First-principles data

r2SCANh run on monoclinic ThTeO4 [P2/c, #13] finished: formation enthalpy = -2.43 eV/atom
r2SCAN run on RbNaZrF6 [Immm] finished: volume per atom = 16.8 Å³/atom